DFT results

* hydrogen-terminated silicon (111) surface (one H per topmost atom) after uptake of 0.9 HCl per square nanometer, recoil ejection of SiCl from the surface, 9.623 eV center-of-mass recoil of SiCl along the outward normal, with its Si atom 2.24 Å below the highest atom and 3 Si-Si bonds to the substrate, cell area 1.15 nm², T = 0 K, one trajectory: r2SCAN molecular dynamics force pulling the SiCl back (at 124.09 fs) 0.22 eV/Å
* (2×1)-reconstructed Si0.5Ge0.5(100) surface with every dimer atom capped by a single Cl, recoil ejection of SiCl from the surface, single 7.69 eV recoil event, entire SiCl fragment knocked perpendicularly away from the surface, initially held by 3 Si–Ge bonds with its Si atom 2.03 Å lower than the highest atom, lateral cell area 1.22 nm², 0 K: r2SCAN molecular dynamics force pulling the SiCl back (at 12.38 fs) 3.45 eV/Å, force pulling the SiCl back (at 24.25 fs) 4.25 eV/Å, force pulling the SiCl back (at 37.85 fs) 2.28 eV/Å, force pulling the SiCl back (at 54.86 fs) 0.99 eV/Å, force pulling the SiCl back (at 74.87 fs) 0.76 eV/Å, force pulling the SiCl back (at 98.87 fs) 0.66 eV/Å